Calculated properties

Task: estimate the r²SCAN+rVV10 result for CaIn$_{2}$Te$_{4}$ [No. 97].
Answer: magnetization M 0.00 μ_B/atom

Task: estimate the r²SCAN+U result for Li$_{2}$O$_{3}$V [No. 44].
Answer: magnetization M 0.00 μ_B/atom

Q: What does r²SCAN give for Al$_{3}$TcTh$_{2}$ [No. 166]?
A: The magnetization M is 0.00 μ_B/atom.

Q: What does r²SCAN+rVV10 give for ullmannite-type IrSbSe?
A: The magnetization M is 0.00 μ_B/atom.

Q: What does r²SCAN+rVV10 give for F$_{3}$PZn$_{3}$ [No. 107]?
A: The magnetization M is 0.00 μ_B/atom.

Q: What does r²SCAN give for Cu$_{3}$RbTe$_{2}$ [No. 12]?
A: The magnetization M is 0.00 μ_B/atom.

Task: estimate the r²SCAN result for Ba$_{5}$O$_{4}$Te [No. 71].
Answer: magnetization M 0.00 μ_B/atom

Q: What does PBEsol give for Lu$_{2}$S$_{4}$Y [No. 65]?
A: The magnetization M is 0.00 μ_B/atom.

Task: estimate the r²SCAN result for CsAuSe [Cmcm].
Answer: magnetization M 0.00 μ_B/atom

Task: estimate the r²SCAN result for Cu3Au-type MnNi$_{3}$.
Answer: magnetization M 1.39 μ_B/atom
As measured, it has a saturation moment per atom of 1.015 μB (ordered, annealed 3 weeks at 470 C, extrapolated to infinite field and 0 K, specific magnetization).

Q: What does r²SCAN give for LiInI [C2/m]?
A: The magnetization M is 0.00 μ_B/atom.

Task: estimate the r²SCAN+rVV10 result for RaPdH2 [P4/mmm].
Answer: magnetization M 0.00 μ_B/atom

Task: estimate the r²SCAN+rVV10 result for CLiSeY [No. 12].
Answer: magnetization M 0.00 μ_B/atom

Task: estimate the r²SCAN result for ordered NaMgBr$_{1.5}$Cl$_{1.5}$ [No. 146].
Answer: magnetization M 0.00 μ_B/atom

Q: What does r²SCAN give for Li2TiCl6 [P-31m]?
A: The magnetization M is 0.00 μ_B/atom.

Q: What does r²SCAN+rVV10 give for AsPPdSr [No. 38]?
A: The magnetization M is 0.00 μ_B/atom.